Computed values

Calculations on the (103) facet of tetragonal ScMnCoSi2 (P4/nmm, tetragonal) with r2SCAN meta-GGA yield a workfunction of 4.14 eV.